Simulation summary

Calculations on the reaction Rh(cod)(Cp)* → Rh(cod)* + (Cp)* on Rh(111) precovered with 5.1 O per nm² (1.57 nm² cell, cod: 1,5-cyclooctadiene) with optB88-vdW//rev-vdW-DF2 (remark: the same calculation in rev-vdW-DF2 missed its lab check on clean surfaces' barriers; any barrier to entering the layer is left out; the saddle is mainly another motion than the bond's breaking) yield an energy of the transition state relative to the gas-phase reactant of -1.05 eV.
Calculations on the reaction Ru(cymene)(chd)* → Ru(chd)* + cymene* on Ru(0001) precovered with 10.1 H per nm² (1.59 nm² cell, chd: 1,3-cyclohexadiene, cymene: p-cymene) with optB88-vdW//rev-vdW-DF2 (remark: the same calculation in rev-vdW-DF2 missed its lab check on clean surfaces' barriers; the search may have missed a lower arrangement of the layer; the path may rise further; any barrier to entering the layer is left out; only an estimate, as no saddle converged) yield an energy of the transition state relative to the gas-phase reactant of -0.45 eV.
With rev-vdW-DF2, we obtain for the reaction MoCp(CO)2(NO)* → MoCp(CO)(NO)* + CO* on Mo(110) precovered with 11.4 H per nm² (supercell area of 1.75 nm²) (remark: this method missed its lab check on clean surfaces' barriers; the barrier may be too high, as the path starts above the reactants' lowest state) an energy of the transition state relative to the gas-phase reactant of -4.19 eV and an energy of the transition state less that on the clean surface, both relative to the gas of 1.40 eV.
Calculations on the reaction Si3H8* → SiH3SiH2* + SiH3* on Si-terminated tetragonal MoSi2(112) precovered with 12.1 O per nm² (supercell area of 1.24 nm²) with optB88-vdW//rev-vdW-DF2 (remark: the same calculation in rev-vdW-DF2 missed its lab check on clean surfaces' barriers; the layer has a lower arrangement that the search missed; the surface itself rearranges; may include a further rebuilding of the surface; a lower path, on which other bonds change too, may exist; only an estimate, as no saddle converged) yield an energy of the transition state relative to the gas-phase reactant of 0.32 eV.
Calculations on the reaction SiH2F2* → SiH2F* + F* on Si-terminated C54-TiSi2(111) with RPBE//rev-vdW-DF2 yield an energy of the transition state relative to the gas-phase reactant of 1.01 eV.
Calculations on N2H4(ad) → 2 NH2(ad) on Ir(111) (NH precoverage: 7.8 nm⁻²) (supercell area of 1.03 nm²) with rev-vdW-DF2 (remark: this method missed its lab check on clean surfaces' barriers; the barrier may be too high, as the path starts above the reactants' lowest state; the layer rearranges into a higher form than its reference, and a lower one may exist; any barrier to entering the layer is left out) yield an energy of the transition state relative to the gas-phase reactant of -0.22 eV.